r2SCAN+rVV10 gives Ca(OH)Cl [P3m1] a nearest neighbours (O–H) of 0.97 Å, a nearest neighbours (Ca–O) of 2.32 Å and a nearest neighbours (H–Cl) of 2.71 Å.

DFT-r2SCAN predicts that La2Mn2Ge2C [C2/m] has a nearest neighbours (Mn–C) of 1.94 Å, a nearest neighbours (Mn–Ge) of 2.55 Å and a nearest neighbours (La–C) of 2.74 Å.

DFT-r2SCAN gives CrRh4Ga3 [R-3m] a nearest neighbours (Rh–Ga) of 2.53 Å and a nearest neighbours (Cr–Rh) of 2.63 Å.

r2SCAN+U predicts that MgCo4O8 [R3m] has a nearest neighbours (Co–O) of 1.82 Å and a nearest neighbours (Mg–O) of 2.02 Å.

r2SCAN+rVV10 predicts that RbGdSe2 [P63/mmc] has a nearest neighbours (Gd–Se) of 2.91 Å and a nearest neighbours (Rb–Se) of 3.41 Å.

r2SCAN+rVV10 predicts that Cs2(OH)Br [P21/m] has a nearest neighbours (O–H) of 0.97 Å, a nearest neighbours (Cs–O) of 2.83 Å and a nearest neighbours (H–Br) of 3.24 Å.

DFT-r2SCAN gives CuAg4Ga2 [Cmmm] a nearest neighbours (Cu–Ga) of 2.57 Å, a nearest neighbours (Cu–Ag) of 2.66 Å and a nearest neighbours (Ag–Ga) of 2.73 Å.

DFT-r2SCAN gives ZrTaCo4 [F-43m] a nearest neighbours (Co–Co) of 2.41 Å, a nearest neighbours (Ta–Co) of 2.84 Å and a nearest neighbours (Zr–Co) of 2.84 Å.

r2SCAN+rVV10 gives CaSn2I6 [R-3m] a nearest neighbours (Ca–I) of 3.13 Å and a nearest neighbours (Sn–I) of 3.18 Å.

DFT-r2SCAN predicts that Ti3ZnC [C2/m] has a nearest neighbours (Ti–C) of 2.06 Å and a nearest neighbours (Zn–Zn) of 2.51 Å.

DFT-r2SCAN gives Ni11In5 [P2/m] a nearest neighbours (Ni–In) of 2.54 Å and a nearest neighbours (Ni–Ni) of 2.56 Å.

r2SCAN+rVV10 gives C16H14N2OS2 [C2] a nearest neighbours (C–H) of 1.08 Å, a nearest neighbours (C–N) of 1.16 Å, a nearest neighbours (C–O) of 1.22 Å, a nearest neighbours (C–C) of 1.38 Å and a nearest neighbours (C–S) of 1.73 Å.

DFT-r2SCAN gives Tm6Mn23 [Fm-3m] a nearest neighbours (Mn–Mn) of 2.58 Å and a nearest neighbours (Tm–Mn) of 3.08 Å.

DFT-r2SCAN gives NaH2AsO4·H2O [P212121] a nearest neighbours (H–O) of 0.98 Å, a nearest neighbours (As–O) of 1.66 Å and a nearest neighbours (Na–O) of 2.37 Å.

DFT-r2SCAN gives Y2Au3Al [Fmmm] a nearest neighbours (Au–Al) of 2.52 Å and a nearest neighbours (Y–Au) of 3.12 Å.

DFT-r2SCAN predicts that HfMoIr6 [P4/mmm] has a nearest neighbours (Ir–Ir) of 2.68 Å, a nearest neighbours (Mo–Ir) of 2.72 Å and a nearest neighbours (Hf–Ir) of 2.76 Å.

DFT-r2SCAN predicts that BaIrSn3 [I4mm] has a nearest neighbours (Ir–Sn) of 2.58 Å and a nearest neighbours (Ba–Sn) of 3.56 Å.

DFT-r2SCAN predicts that La2RuGa6 [Fm-3m] has a nearest neighbours (Ru–Ga) of 2.55 Å and a nearest neighbours (La–Ga) of 3.18 Å.

DFT-r2SCAN gives Rh2MoIn [P4/mmm] a nearest neighbours (Rh–Mo) of 2.70 Å and a nearest neighbours (Rh–In) of 2.83 Å.

DFT-r2SCAN predicts that BaCa5Ag6 [Cmmm] has a nearest neighbours (Ca–Ag) of 3.10 Å and a nearest neighbours (Ba–Ag) of 3.37 Å.

DFT-r2SCAN predicts that Ca3Cu4 [Cmcm] has a nearest neighbours (Cu–Cu) of 2.47 Å and a nearest neighbours (Ca–Cu) of 2.92 Å.

r2SCAN+rVV10 predicts that Rb2LiAs [Cmcm] has a nearest neighbours (Li–As) of 2.47 Å and a nearest neighbours (Rb–Rb) of 3.51 Å.

r2SCAN+rVV10 predicts that C12H8Cl2N2O5 [P-1] has a nearest neighbours (H–O) of 0.98 Å, a nearest neighbours (C–H) of 1.08 Å, a nearest neighbours (C–O) of 1.22 Å, a nearest neighbours (O–N) of 1.22 Å, a nearest neighbours (C–N) of 1.32 Å and a nearest neighbours (C–C) of 1.38 Å.

r2SCAN+U+rVV10 predicts that AgMn3I8 [C2/m] has a nearest neighbours (Mn–I) of 2.90 Å and a nearest neighbours (Ag–I) of 2.93 Å.